{"compound": "Mn₇AgO₁₂", "space_group": "No. 204", "method": "r2SCAN+U", "logarithmic volume derivative of the magnetic moment": 0.41, "B [GPa]": 204}